{"compound": "AgNa2PaS4", "space_group": "P2/m, No. 10", "method": "r²SCAN", "effective mass of electrons [m0]": 8.50}
{"compound": "Ag2IrY3", "space_group": "Cmmm, No. 65", "method": "r²SCAN", "formation energy per atom [eV/atom]": -0.5}
{"compound": "Fr2H3Li", "space_group": "Cmcm, No. 63", "method": "r2SCAN+rVV10", "average Bader volume of Fr [Å³]": 44.2, "average Bader volume of Li [Å³]": 4.0, "average Bader volume of H [Å³]": 18.0}
{"compound": "ordered LiTaIrGa0.5Al0.5", "space_group": "P-4m2, No. 115", "method": "r²SCAN", "EFG asymmetry (Al)": 0.00, "unsigned quadrupole coupling constant (QCC) of Al [MHz]": 0.220, "frequency of the uppermost Al NQR line [MHz]": 0.066}
{"compound": "F2OPd2", "space_group": "I41/amd, No. 141", "method": "r²SCAN", "E(VB) − E(VB−1) [eV]": 0.00}
{"compound": "BaIrSb2", "space_group": "Cmcm, No. 63", "method": "r2SCAN+rVV10", "absorptive part ε_2 of the interband dielectric function averaged from 800 to 2500 nm": 26}
{"compound": "C2GdNi", "space_group": "Amm2, No. 38", "method": "r²SCAN", "mean atomic volume [Å³/atom]": 12}
{"compound": "Cs2KSb", "space_group": "P63/mmc, No. 194", "method": "HSE06", "calculated direct band gap [eV]": 0.99, "calculated band gap including spin-orbit coupling [eV]": 0.78, "calculated smallest direct gap including spin–orbit coupling (SOC) [eV]": 0.81}
{"compound": "Pu2Zn17", "space_group": "R-3m, No. 166", "method": "r²SCAN", "shear modulus μ [GPa]": 59.6, "modulus of elasticity [GPa]": 147, "Poisson ratio": 0.23, "mass density [g/cc]": 8.90, "bulk modulus −V(∂P/∂V) [GPa]": 90.9, "Ranganathan–Ostoja-Starzewski anisotropy index": 0.02}
{"compound": "C7H13O8N", "space_group": "P1, No. 1", "method": "r²SCAN", "non-SOC r2SCAN band gap [eV]": 5.12}
{"compound": "Hf2P4Pd4Zr", "space_group": "Pm, No. 6", "method": "r²SCAN", "PDOS(E_F) of hafnium 5d orbitals per eV per atom of Hf": 0.14, "PDOS(E_F) of zirconium 4d orbitals per eV per atom of Zr": 0.21, "PDOS(E_F) of palladium 4d orbitals per eV per atom of Pd": 0.064, "PDOS(E_F) of phosphorus 3p orbitals per eV per atom of P": 0.062}
{"compound": "Bi2Ca4Sn", "space_group": "C2/m, No. 12", "method": "r2SCAN+rVV10", "number of 6p electrons per bismuth atom in filled states": 4.6, "DOS-weighted average of E − E_F over occupied Bi 6p states [eV]": -2.36}